Computed values

Calculations on Au on Al's site in wurtzite AlN [P63mc] (charge +2, spin 1, about C3v symmetry) with DD-PBE0 on HSE06 geometries yield a combined contribution of all aluminum atoms to the net spin magnetisation of 0.04 electrons, a combined contribution of all gold atoms to the net spin magnetisation of 0.41 electrons and a combined contribution of all nitrogen atoms to the net spin magnetisation of 1.55 electrons.

Calculations on the La_{Al}-v_{O} complex in alpha-aluminum oxide [R3̄c] (q = +1, S = 1/2, approximately C1 symmetry) with PBEsol on HSE06 geometries yield a combined contribution of all aluminum atoms to the net spin magnetisation of 0.49 electrons, a combined contribution of all lanthanum atoms to the net spin magnetisation of 0.22 electrons and a combined contribution of all oxygen atoms to the net spin magnetisation of 0.29 electrons.